hydroxylated anatase TiO2(001) slab with 4.7 terminally bound OH per nm² of surface, surface Ti atom (bonded to 6 O, and to O of the adsorbate; 3.9 Å below the adsorbate-free surface's top heavy atom) beside adsorbed atomic O, surface coverage 0.78 nm⁻² by HSE06 ΔSCF on r2SCAN+rVV10 geometries (remark: the real surface's full reconstruction is left out; its calibration, in a metal, may not carry over; a bond of the surface opens; less sure for a transition metal in a compound) → Ti 2p3/2 core ionization energy (relative to the vacuum level of the surface with no adsorbate, calibrated using one experimental peak) 463.75 eV